DFT results

## Ba₂ZrTiO₆ (P4/mmm, No. 123)
GW (G₀W₀@PBE) results
theoretical lowest direct bandgap: 3.695 eV

## Tl₃AsS₃ (R3m, No. 160), ε_biax = +2% in the (112̄0) plane
GW (G₀W₀@PBE) results
theoretical lowest direct bandgap: 1.459 eV

## PbHgSe2 (R-3m)
PET-MAD-S 1.6 (machine-learned potential) results
elastic tensor component C11: 71.89 GPa
elastic tensor component C12: 52.27 GPa
elastic tensor component C13: 41.15 GPa
elastic tensor component C33: 80.23 GPa
elastic tensor component C44: 6.13 GPa

## Ta₂O₅ (Pmmn, No. 59), ε_biax = +3% in the (100) plane
DFT-PBEsol results
directional harmonic mean hole mass ⟨1/m_h*⟩⁻¹: 2.584 mₑ
ΔE vs. the undeformed cell: 25.77 meV/atom
mean biaxial stress (tension positive): 9.317 GPa

## rock-salt CdTe
DFT-r2SCAN results
remark: doubtful
density of electronic states g(E) within roughly 0.4 eV on either side of the Fermi level: 0.283 states/eV per atom

## In₃GaAl₂N₆ (Cm, No. 8)
DFT-PBE results
min. Al–1NN distance: 1.889 angstrom
distance from Al to its farthest first-shell neighbor: 1.967 angstrom

## MoSeTe, sheet
DFT-r2SCAN results
remark: doubtful: it includes the strain energy of another functional's geometry
formation energy: -0.42 eV atom⁻¹

## HfSnS₂Se₂ (Cm, No. 8), ε_biax = +2.4% in the (001) plane
MACE-MPA-0 (machine-learned potential) results
volume: 26.8 Å^3/atom

## GeSi₂N₄ (I4̄2d, No. 122)
DFT (LDA) results
theoretical E_g: 3.09 eV

## HfZr₃N₄ (P6̄m2, No. 187)
DFT-PBEsol results
a-axis length: 3.154 angstrom
lattice parameter c: 10.85 angstrom
density: 9.027 g/cm³
average nearest-neighbor distance: 2.265 angstrom
min. Hf–1NN distance: 2.254 angstrom
distance from Hf to its farthest first-shell neighbor: 2.254 angstrom

## SnSi₄C₅ (I4̄m2, No. 119)
DFT-PBE results
remark: doubtful
directional harmonic mean hole mass ⟨1/m_h*⟩⁻¹: 0.531 mₑ

## Ge5STe4 (Cm)
DFT-PBE results
volume: 26.8 Å^3/atom

## PtPdAu2 (P2/m), +0.75% uniaxial strain along [100]
PET-MAD-S 1.6 (machine-learned potential) results
volume: 16.3 Å^3/atom

## Cs₂LiInI₆ (P4/mmm, No. 123)
revPBE+D3(BJ) results
remark: doubtful
density of electronic states g(E) within roughly 0.2 eV on either side of the Fermi level: 0.236 states/eV per atom

## LaCuSTe (P2₁/c, No. 14)
PBE+D3 results
conduction-band effective mass: 0.27 mₑ

## Fe (I4/mmm, No. 139), (110) plane strained biaxially by -3.6%, remaining dimensions unchanged
DFT-PBEsol results
theoretical E_g: 0.00 eV
measured: unstrained Fe (phase not stated): band gap = 0 eV (a metal, no gap)